{"formula": "FeCo2", "sg": "Cmcm", "case": "(001) surface, 8.1 Å film", "xc": "vdW-DF-cx", "remark": "doubtful: it includes the strain energy of another functional's geometry", "surface energy [J/m²]": 2.81}
{"formula": "monoclinic HfNbSe₄", "sg": "P2/m", "case": "2D form, 2 layers thick", "xc": "PBE+D3(BJ)", "density of states within about 0.2 eV of the Fermi level [states/eV per atom]": 0.430}
{"formula": "rutile MgF2", "sg": "P42/mnm", "case": "Sb substituting for Mg, under +1.5% of biaxial strain in the (001) plane, 1 in 8", "xc": "AM05", "net spin moment of the cell [μB]": 1, "largest spin moment on one atom [μB]": 0.671}
{"formula": "θ-Al2O3", "sg": "C2/m", "case": "(100) surface, 11.6 Å film", "xc": "r2SCAN", "computed smallest direct gap [eV]": 5.429, "observed": "bulk Al2O3 (α, R-3c): band gap 8.7 eV (single crystal)"}
{"formula": "TaNbAsP", "sg": "Imm2", "xc": "PET-OMat-S (machine-learned potential)", "bulk modulus [GPa]": 181}
{"formula": "monoclinic AuSn₂Sb₂", "sg": "C2/c", "xc": "PBEsol", "density of states within about 0.2 eV of the Fermi level [states/eV per atom]": 0.407}
{"formula": "BeCdZnSe3", "sg": "P3m1", "case": "(11-20) surface, 7.9 Å film", "xc": "HSE06@PBE", "electron affinity [eV]": 3.54}
{"formula": "rhombohedral TiMoC₂(10-10) surface", "sg": "R-3m", "case": "slab thickness = 5.3 Å", "xc": "PBE", "work function [eV]": 4.16}
{"formula": "rock-salt ScP", "sg": "Fm-3m", "case": "neutral H interstitial, 32-atom cell, Sc-rich", "xc": "PET-OMat-S (machine-learned potential)", "formation energy [eV]": 0.68}
{"formula": "monoclinic Ti₂Mo₅(001) surface", "sg": "C2/m", "case": "slab thickness = 13.9 Å", "xc": "r2SCAN", "surface energy [J/m²]": 3.24}
{"formula": "monoclinic Nb₂SeS₃Br₄", "sg": "Cm", "xc": "r2SCAN+rVV10", "remark": "doubtful: it includes the strain energy of another functional's geometry", "formation energy [eV per atom]": -1.11}
{"formula": "HfZrNi2Sn2", "sg": "R3m", "xc": "PET-OMat-S (machine-learned potential)", "elastic constant C44 [GPa]": 81.23}
{"formula": "monoclinic NbMoSe₄", "sg": "Cm", "xc": "LDA", "remark": "doubtful: it includes the strain energy of another functional's geometry", "formation energy [eV per atom]": -0.80}
{"formula": "TaMoTe3Se", "case": "sheet", "xc": "WC", "remark": "doubtful", "density of states within about 0.4 eV of the Fermi level [states/eV per atom]": 0.591}
{"formula": "delafossite AgAlO₂(11-20) surface", "sg": "R-3m", "case": "slab thickness = 7.3 Å", "xc": "PBEsol", "remark": "doubtful: it includes the strain energy of another functional's geometry", "surface energy [J/m²]": 1.44}
{"formula": "orthorhombic Ga₃AsSb₂(100) surface", "sg": "Imm2", "case": "slab thickness = 6.3 Å", "xc": "PBEsol", "work function [eV]": 4.77}
{"formula": "Mg2ZnPd", "sg": "Fm-3m", "case": "(110) surface, 4.6 Å film", "xc": "PBE", "density of states within about 0.2 eV of the Fermi level [states/eV per atom]": 0.528}
{"formula": "CdS", "sg": "I-4m2", "case": "under +2% of biaxial strain in the (001) plane", "xc": "PBE", "lattice constant a [Å]": 4.275, "lattice constant c [Å]": 5.756}
{"formula": "monoclinic ordered Ga₀.₅Al₀.₅", "sg": "Pm", "case": "neutral vacant aluminum site (VAl) (next to 8 Al and 4 Ga), Ga-rich case, periodic cell with 32 atoms", "xc": "r2SCAN", "formation energy [eV]": 0.45}
{"formula": "4H-ZnS", "sg": "P6₃mc", "case": "bismuth on the zinc site (BiZn) (site 1 of 2), on 1 of 16 sublattice sites", "xc": "PBEsol", "remark": "doubtful: the moment doesn't fit the electron count, so bands are partly filled on this k-mesh", "net spin moment of the cell [μB]": 0.890, "largest spin moment on one atom [μB]": 0.242}
{"formula": "orthorhombic Si₆C₅Ge", "sg": "Pmm2", "case": "boron on the carbon site (BC) (site 3 of 3), x_B = 10%", "xc": "LDA", "density of states within about 0.4 eV of the Fermi level [states/eV per atom]": 0.051}
{"formula": "tetragonal BaPbSn₂O₆(100) surface", "sg": "I-42m", "case": "slab thickness = 5.8 Å", "xc": "PBE", "computed smallest direct gap [eV]": 2.071}
{"formula": "hcp Zn(0001) surface", "case": "slab thickness = 7.2 Å", "xc": "PBE", "density of states within about 0.2 eV of the Fermi level [states/eV per atom]": 0.222}
{"formula": "InAl4Sb5", "sg": "Cm", "case": "Ge substituting for Sb (site 2 of 5), 1 in 15", "xc": "SevenNet-0 (machine-learned potential)", "substitution energy [eV]": 0.40}